Computed values

| Formula | Symmetry | Method | Result |
|---|---|---|---|
| KCoTiS3 | P21/m | r2SCAN | hole effective mass along b 2.0 m₀; effective mass of holes in the [101] direction 4.2 m₀ |
| LiV2(PO4)3 | P21/c | r2SCAN+U | bulk modulus 76 GPa |
| Zr3In | I4/mmm | r2SCAN | N(E_F) 0.85 per eV per atom |
| Fe2InO4 | Cm | r2SCAN+U | conduction-band effective mass 1.30 m₀ |
| Sr5SnGe2 | I4/mcm | r2SCAN | N(E_F) with SOC 0.12 per eV per atom |
| CaCuMgF6 | C2/c | r2SCAN+U | principal component of the electric field gradient at the calcium site 1.69 ×10²¹ V/m²; Ca-site field-gradient asymmetry parameter 0.63; absolute value of the nuclear quadrupole coupling constant of calcium 1.67 MHz; highest nuclear quadrupole resonance frequency of calcium 0.343 MHz; principal component of the electric field gradient at the copper site 30.3 ×10²¹ V/m²; Cu-site field-gradient asymmetry parameter 0.06 |
| WCoRu2 | P4/mmm | r2SCAN | reflectance at 450 nm 67 %; reflectance at 550 nm 68 %; reflectance at 633 nm 69 %; reflectance at 650 nm 69 % |
| In2Ga9Al | P4/mmm | r2SCAN | 4p orbital population per Ga atom (occupied states) 1.9; normalized first moment of the occupied Ga 4p projected density of states about E_F -4.07 eV; 3p orbital population per Al atom (occupied states) 1.8; normalized first moment of the occupied Al 3p projected density of states about E_F -5.03 eV |
| MgMn2Ni9 | P4/mmm | r2SCAN | real permittivity ε′ at 633 nm -1.8; imaginary part of the relative permittivity at 633 nm 32 |
| Y2CuFeO6 | P21/c | r2SCAN+U | V/N 11.0 Å^3/atom |
| HfZrGe4 | Amm2 | r2SCAN | ε_2^inter(3 eV) 21; ε_2^inter(5 eV) 14 |
| Ba5Sb2AsO | Cmc21 | r2SCAN+rVV10 | As spin moment magnitude (with SOC) 0.24 Bohr magnetons |